First-principles data

Compound; Symmetry; Theory; Result; experimental value
ScZr2Cu3Al3; Amm2; DFT-r2SCAN; "rigidity modulus 69.8 GPa; Young's modulus 176 GPa; ν 0.26; density 5.58 g/cm³; B 123 GPa; elastic anisotropy (universal index) 0.78"; -
C8H20N6S2; Cc; r²SCAN+rVV10 shifted to the HSE06 gap; "RI at 589 nm (along b) 1.71; 589 nm refractive index along an indicatrix axis inclined at 47° to a 1.71; refractive index at 589 nm at 42° to the c axis 1.75"; -
Sc4ZrRu5; P4/mmm; DFT-r2SCAN; "CIE 1976 lightness 72; color coordinate a* -2; color parameter b* 1; CIELAB chroma C* 2"; -
Hf2N2Se; Immm; DFT-r2SCAN; cell volume per atom 17 Å^3/atom; -
CaScMg4; C2/m; DFT-r2SCAN; "unscreened plasma frequency 4.12 eV; square root of the mean-square Fermi velocity 5.28 ×10⁵ m/s; resistivity–mean free path product (ρλ) 16.1 ×10⁻¹⁶ Ω m²; plasma frequency along the direction where it is lowest 3.91 eV; largest principal value of ω_p 4.22 eV; best-axis ρλ 14.0 ×10⁻¹⁶ Ω m²"; -
NaNi4(PO4)3; Pnnm; r²SCAN+U; "energy above the convex hull 20 meV per atom; density 3.87 g/cm³"; -
Pd5Bi2Se2; C2/m; DFT-r2SCAN; "Se 4p electron count per atom (filled states) 4.4; occupied Se 4p band center relative to the Fermi level -3.80 eV"; -
PtSbS; P213; DFT-r2SCAN; "mean Bader basin volume V_Bader of Pt 20.6 Å³; mean Bader basin volume V_Bader of Sb 20.3 Å³; mean Bader basin volume V_Bader of S 20.0 Å³"; -
Ba2Pt6GaB; R-3m; DFT-r2SCAN; "Ga 4p electron count per atom (filled states) 2.4; occupied Ga 4p band center relative to the Fermi level -3.30 eV; B 2p electron count per atom (filled states) 2.7; occupied B 2p band center relative to the Fermi level -4.71 eV"; -
RbAu4In6; P-6m2; DFT-r2SCAN; "CIE 1976 lightness 87; color coordinate a* 2; color parameter b* 0.00; CIELAB chroma C* 2"; -
Ba6PdPtAu2; R3; DFT-r2SCAN; "Ba 5p electron count per atom (filled states) 6.0; occupied Ba 5p band center relative to the Fermi level -14.23 eV; Pd 4d electron count per atom (filled states) 9.7; occupied Pd 4d band center relative to the Fermi level -2.64 eV; Pt 5d electron count per atom (filled states) 9.5; occupied Pt 5d band center relative to the Fermi level -2.85 eV"; -
Mg5WRh6; Immm; DFT-r2SCAN; "W 5d electron count per atom (filled states) 4.7; occupied W 5d band center relative to the Fermi level -3.79 eV; Rh 4d electron count per atom (filled states) 8.7; occupied Rh 4d band center relative to the Fermi level -2.43 eV"; -
CaCrF5; P21/c; r²SCAN+U; "nearest-neighbour bond length d(Cr–F) 1.86 Å; nearest-neighbour bond length d(Ca–F) 2.21 Å"; -
ThCo3; R-3m; DFT-r2SCAN; "mean Bader basin volume V_Bader of Th 20.5 Å³; mean Bader basin volume V_Bader of Co 13.3 Å³"; -
MgMnF4; Cm; r²SCAN+U shifted to the HSE06 gap; "n_∞ 1.47; optical permittivity ε_opt 2.15; 589 nm refractive index 1.47; birefringence in the long-wavelength limit 0.009; birefringence at a wavelength of 589 nm 0.009; reciprocal dispersive power 87"; MgMnF4 (phase not stated): refractive index 1.42 (at 589 nm, middle principal value)
Zr4NiCu; I422; DFT-r2SCAN; density of electronic states at ε_F 0.93 per eV per atom; -